Simulation summary

formula	case	functional	remark	Hf 4f7/2 binding energy shift relative to the substrate peak [eV]
(-111)-oriented monoclinic HfO2 after surface hydroxylation (2.3 × 10¹⁴ terminal and 2.3 × 10¹⁴ bridging OH groups/cm²)	Hf atom (in C7H12HfNO; bonded to O, N and 5 C, and to 2 O of the surface) of the adsorbed product of the step O-Hf(C5H5)(NMe2)2* + H2O → O-Hf(C5H5)(NMe2)(OH)* + HNMe2 (earlier: HfCp(NMe2)3 binds at O-H and loses NMe2 as HNMe2), θ = 0.76 nm⁻²	PBEsol ΔSCF on r²SCAN+rVV10 geometries	its lab check passed, but had no case like this; the product may have lower forms; less sure for a transition metal in a compound	-0.06